Simulation summary

Formula  System  Method  Remark  Result
otherwise adsorbate-free Ge(001)-(2×1)  reaction F* + H* → HF(g) (recombinative desorption) at facing atoms of two dimer rows (Ge-F and Ge-H), cell cross-section 2.56 nm² parallel to the surface  transition-state theory on rev-vdW-DF2//r2SCAN+rVV10  r2SCAN+rVV10 missed its lab check on barriers  log10[k(300 °C)/s⁻¹] 1.3; log10[k(400 °C)/s⁻¹] 3.1; log10[k(500 °C)/s⁻¹] 4.5
β-Si$_3$N$_4$(0001) substrate with reactive-site densities of 6.0 NH$_2$/nm² and 6.0 NH/nm²  reaction N-SiH(NMe2)2* + NH2 → N-SiH(NH2)(NMe2)* + NMe2 (ligand's substitution by a radical; following N-H* + SiH(NMe2)3 → N-SiH(NMe2)2* + HNMe2; the grafted Si is bonded to one NH of the surface), cell cross-section 1.50 nm² parallel to the surface  transition-state theory on r2SCAN+rVV10  not checked against measurements; a barrierless path may exist; an electron probably moves on adsorption; the surface has already gained unpaired spins  log₁₀ of the first-order rate constant for reaction from the adsorbed state, in s⁻¹, at 100 °C 6.7; log₁₀ of the first-order rate constant for reaction from the adsorbed state, in s⁻¹, at 200 °C 8.1; log₁₀ of the first-order rate constant for reaction from the adsorbed state, in s⁻¹, at 300 °C 9.0; log₁₀ of the first-order rate constant for reaction from the adsorbed state, in s⁻¹, at 400 °C 9.7
amorphous SiO$_2$ with a surface OH density of 4.1 nm⁻²  reaction (O)2Al(OiPr)* + H2O → (O)2Al(OH)* + iPrOH (co-reactant's ligand exchange; following O-H* + AlMe2(OiPr) → O-AlMe(OiPr)* + CH4 and then O-H* + O-AlMe(OiPr)* → (O)2Al(OiPr)* + CH4; the grafted Al is bonded to two O, one OH and one Si of the surface), calculated in a cell of 1.45 square nanometers  transition-state theory on rev-vdW-DF2//r2SCAN+rVV10  r2SCAN+rVV10 missed its lab check on barriers; one patch of a glass that a learned potential made; the products lie above the transition state  log10 of the first-order rate constant in s⁻¹ for barrier crossing from the adsorbed state at 100 °C 8.7; log10 of the first-order rate constant in s⁻¹ for barrier crossing from the adsorbed state at 200 °C 9.4; log10 of the first-order rate constant in s⁻¹ for barrier crossing from the adsorbed state at 300 °C 9.9; log10 of the first-order rate constant in s⁻¹ for barrier crossing from the adsorbed state at 400 °C 10.2
clean Si(111)-2×2 with adatoms  reaction GeH3Cl(g) → GeH3* + Cl* (dissociative adsorption; GeH3 goes to the Si rest atom and Cl to the Si adatom) at an adatom and the nearest rest atom (bare Si and bare Si), 1.54 nm² cell  transition-state theory on HSE06-D3(BJ)//r2SCAN+rVV10  r2SCAN+rVV10 missed its lab check on barriers  log₁₀ of the first-order rate constant for reaction from the adsorbed state, in s⁻¹, at 800 °C 10.2; log₁₀ of the first-order rate constant for reaction from the adsorbed state, in s⁻¹, at 1000 °C 10.6